## TlSe-type GaInSe2, electron carriers
HSE06 + spin-orbit coupling results
Seebeck coefficient at 300 K (doping 1e+18 per cm³): -55 μV/K
Seebeck coefficient at 300 K (doping 1e+19 per cm³): -156 μV/K
Seebeck coefficient at 300 K (doping 1e+20 per cm³): -53 μV/K

## AgBrHgS (Pmma), p-type transport
HSE06 + spin-orbit coupling results
Seebeck coefficient at 300 K (doping 1e+18 per cm³): 693 μV/K
Seebeck coefficient at 300 K (doping 1e+19 per cm³): 495 μV/K
Seebeck coefficient at 300 K (doping 1e+20 per cm³): 302 μV/K
Seebeck coefficient at 300 K (doping 1e+21 per cm³): 124 μV/K

## ClO4PbRe (Pmn21), p-type transport
r2SCAN + spin-orbit coupling results
Seebeck coefficient at 300 K (doping 1e+18 per cm³): 665 μV/K
Seebeck coefficient at 300 K (doping 1e+19 per cm³): 467 μV/K
Seebeck coefficient at 300 K (doping 1e+20 per cm³): 272 μV/K
Seebeck coefficient at 300 K (doping 1e+21 per cm³): 100 μV/K

## HgCdTeSe (R3m), electrons
r2SCAN + spin-orbit coupling results
remark: The undoped crystal's own electrons and holes change the coefficient by 10 μV/K or more up to 10¹⁸ per cm³ at 300 K, up to 10¹⁹ at 600 K and up to 10¹⁹ at 900 K, and the second set's often at heavier doping and lower temperature too. Those values hang on the overlap, and on giving electrons and holes the same relaxation time. r2SCAN can close a real gap. HSE06 gives these bands a gap of 0.10 eV
Seebeck coefficient at 300 K (doping 1e+18 per cm³): -59 μV/K
Seebeck coefficient at 300 K (doping 1e+19 per cm³): -55 μV/K

## Cs2LiAl3F12 (R-3m), holes
HSE06 + spin-orbit coupling results
remark: The holes are so heavy that they may hop rather than move in bands, which the calculation assumes
Seebeck coefficient at 300 K (doping 1e+18 per cm³): 840 μV/K
Seebeck coefficient at 300 K (doping 1e+19 per cm³): 642 μV/K
Seebeck coefficient at 300 K (doping 1e+20 per cm³): 443 μV/K
Seebeck coefficient at 300 K (doping 1e+21 per cm³): 245 μV/K

## beta-zirconium nitride iodide, electron carriers
HSE06 + spin-orbit coupling results
Seebeck coefficient at 300 K (doping 1e+18 per cm³): -577 μV/K
Seebeck coefficient at 300 K (doping 1e+19 per cm³): -378 μV/K
Seebeck coefficient at 300 K (doping 1e+20 per cm³): -181 μV/K
Seebeck coefficient at 300 K (doping 1e+21 per cm³): -31 μV/K

## YbI2 (P-3m1), electrons
r2SCAN + spin-orbit coupling results
remark: The undoped crystal's own electrons and holes change the coefficient by 10 μV/K or more up to 10¹⁸ per cm³ at 300 K, up to 10²⁰ at 600 K and up to 10²⁰ at 900 K, and the second set's often at heavier doping and lower temperature too. Those values hang on the gap, and on giving electrons and holes the same relaxation time. r2SCAN usually makes a gap too narrow. HSE06 gives these bands a gap of 2.43 eV
Seebeck coefficient at 300 K (doping 1e+18 per cm³): -547 μV/K
Seebeck coefficient at 300 K (doping 1e+19 per cm³): -365 μV/K
Seebeck coefficient at 300 K (doping 1e+20 per cm³): -180 μV/K
Seebeck coefficient at 300 K (doping 1e+21 per cm³): -58 μV/K

## IrSe2 (Pnma), electrons
HSE06 + spin-orbit coupling results
Seebeck coefficient at 300 K (doping 1e+18 per cm³): 37 μV/K
Seebeck coefficient at 300 K (doping 1e+19 per cm³): 37 μV/K
Seebeck coefficient at 300 K (doping 1e+20 per cm³): 32 μV/K
Seebeck coefficient at 300 K (doping 1e+21 per cm³): -28 μV/K

## InSbS (Cm), electrons
r2SCAN + spin-orbit coupling results
remark: The undoped crystal's own electrons and holes change the coefficient by 10 μV/K or more up to 10¹⁸ per cm³ at 900 K, and the second set's often at heavier doping and lower temperature too. Those values hang on the gap, and on giving electrons and holes the same relaxation time. r2SCAN usually makes a gap too narrow. HSE06 gives these bands a gap of 1.22 eV
Seebeck coefficient at 300 K (doping 1e+18 per cm³): -342 μV/K
Seebeck coefficient at 300 K (doping 1e+19 per cm³): -172 μV/K
Seebeck coefficient at 300 K (doping 1e+20 per cm³): -71 μV/K
Seebeck coefficient at 300 K (doping 1e+21 per cm³): -37 μV/K

## Ag3SSe3V (R3m), p-type transport
r2SCAN + spin-orbit coupling results
remark: The undoped crystal's own electrons and holes change the coefficient by 10 μV/K or more up to 10¹⁸ per cm³ at 600 K and up to 10¹⁹ at 900 K, and the second set's often at heavier doping and lower temperature too. Those values hang on the gap, and on giving electrons and holes the same relaxation time. r2SCAN usually makes a gap too narrow. HSE06 gives these bands a gap of 1.53 eV
Seebeck coefficient at 300 K (doping 1e+18 per cm³): 501 μV/K
Seebeck coefficient at 300 K (doping 1e+19 per cm³): 312 μV/K
Seebeck coefficient at 300 K (doping 1e+20 per cm³): 172 μV/K
Seebeck coefficient at 300 K (doping 1e+21 per cm³): 67 μV/K

## ytterbium hexaboride (YbB6) (Pm-3m), p-type transport
r2SCAN + spin-orbit coupling results
remark: The undoped crystal's own electrons and holes change the coefficient by 10 μV/K or more up to 10²¹ per cm³ at 300 K, up to 10²¹ at 600 K and up to 10²¹ at 900 K, and the second set's often at heavier doping and lower temperature too. Those values, of which some even have their sign reversed, hang on the gap, and on giving electrons and holes the same relaxation time. r2SCAN usually makes a gap too narrow; The holes are so heavy that they may hop rather than move in bands, which the calculation assumes
Seebeck coefficient at 300 K (doping 1e+18 per cm³): -121 μV/K
Seebeck coefficient at 300 K (doping 1e+19 per cm³): -121 μV/K
Seebeck coefficient at 300 K (doping 1e+20 per cm³): -123 μV/K
Seebeck coefficient at 300 K (doping 1e+21 per cm³): -132 μV/K

## BaO8PtS2 (C2/m), electron carriers
r2SCAN + spin-orbit coupling results
Seebeck coefficient at 300 K (doping 1e+18 per cm³): -733 μV/K
Seebeck coefficient at 300 K (doping 1e+19 per cm³): -534 μV/K
Seebeck coefficient at 300 K (doping 1e+20 per cm³): -335 μV/K
Seebeck coefficient at 300 K (doping 1e+21 per cm³): -125 μV/K